First-principles data

Ba₃Pt₈Sn [R3m, #160] by r2SCAN → total DOS at the Fermi energy calculated with SOC 0.47 per eV per atom
La₃Zn₁₁ [Immm, #71] by r2SCAN → real part of the dielectric function at 633 nm -7.3, absorptive part ε_2 of the complex permittivity for 633 nm light 28